Crystal, Space group, Method, Bulk modulus [GPa]
cubic RhAsTe, P2_13, r2SCAN, 129